When a neutral S vacancy (site 2 of 9) in Hf4VS9Te in P3m1 (45-atom cell) is calculated with HISS, the cell spin magnetic moment is 3.889 μ_B and the maximum spin magnetic moment on a single atom is 1.882 μ_B.
When a (111) film of K2VBr6 (about 12 Å thick (on the ordered crystal's own axes), with Rb for the outermost K) is calculated with DFT (PBEsol), the average DOS within approximately ±0.2 eV of the Fermi level is 0.714 states/eV per atom, the electron spin polarization in an energy window around E_F is 100 % and the maximum spin magnetic moment on a single atom is 1.055 μ_B.
When Sr3SeTe2 in P-3m1 is calculated with DFT (PBEsol) (remark: doubtful: it relaxed to a cell whose proportions differ from the given one's by over 8%), the V/N is 33.8 A^3/atom.
When a (100) film of SrAuP (about 8 Å thick (on the ordered crystal's own axes), with Ag for the outermost Au) is calculated with DFT (PBEsol), the mean nearest-neighbour distance is 2.608 Å, the out-of-plane distance between the outermost atoms is 6.743 Å and the nearest-neighbour separation between a substitutional atom and the host film is 2.443 Å.
When a neutral As-on-Sb antisite (next to 4 Ga) in In2Ga5As2Sb5 in Imm2 (28-atom cell) is calculated with HSE06 hybrid DFT, the calculated energy gap between occupied and unoccupied states is 0.054 eV.
When Pt₅PdGe₂Si in Amm2 is calculated with HSE12s, the calculated band-gap energy is 0.00 eV.
We ran HSE06 hybrid DFT on the As_Se defect in Cd₃SeTe₂ in Cc (1 in 6) and found that its calculated largest spacing between adjacent energy levels near the Fermi level is 1.246 eV and its calculated energy gap between occupied and unoccupied states is 0.000 eV.
We ran DD-RSH-CAM on BaTa2Se2S4 in Cm and found that its calculated band-gap energy is 1.84 eV.